DFT results

Calculations on a vacancy of C next to a vacancy of C in C (Fd-3m) (charge -1, spin 1/2, about Cs symmetry, nucleus: C with 3 C at 1.50 Å, 2.64 Å from the atom with the most spin) with DFT-HSE06 (remark: may be spin-contaminated) yield a carbon-13 contact hyperfine coupling of 258 MHz, a dipolar ¹³C hyperfine coupling constant T (A∥ = a$_{iso}$ + 2T) of 45.5 MHz, an atomic spin population (Voronoi partitioning) of 0.438 electrons, a spin-up minus spin-down s occupation in the atom's PAW sphere of 0.043 electrons and a PAW-sphere p spin population of the atom of 0.251 electrons. Calculations on boron incorporated on the carbon sublattice complexed with a hydrogen interstitial in 3C-carborundum (F$\bar{4}$3m) (3C polytype, charge +1, spin 1/2, about C2v symmetry, nucleus: C with 4 Si at 1.88 to 1.90 Å, 3.1 Å from the atom with the most spin, mean of 2 alike) with PBEsol on HSE06 geometries (remark: probably depends on the cell's size) yield a carbon-13 contact hyperfine coupling of 4.85 MHz, a dipolar ¹³C hyperfine coupling constant T (A∥ = a$_{iso}$ + 2T) of 5.75 MHz and an atomic spin population (Voronoi partitioning) of 0.053 electrons.